First-principles data

| Compound | Symmetry | Case | Theory | Remark | Result |
|---|---|---|---|---|---|
| rhodium silicide (RhSi) | Pnma, No. 62 | dissolved Ir, element-rich limits at μi = μi(pure element) or where a vacancy formation energy reaches zero, other compounds neglected | RPBE on r2SCAN geometries | the same calculation in r2SCAN missed its lab check | equilibrium activation energy of diffusion by Rh vacancies, from its most stable site (Rh-rich) 5.34 eV; equilibrium activation energy of diffusion by Rh vacancies, from its most stable site (Si-rich) 3.76 eV |
| RhAl | Pm-3m | dissolved Mn, rich limits set by the pure elements or spontaneous vacancies, ignoring other compounds | PBEsol on r2SCAN geometries | the same calculation in r2SCAN missed its lab check; this route is in doubt | equilibrium activation energy of diffusion by Rh vacancies, from its most stable site (Rh-rich) 7.51 eV; equilibrium activation energy of diffusion by Rh vacancies, from its most stable site (Al-rich) 3.43 eV |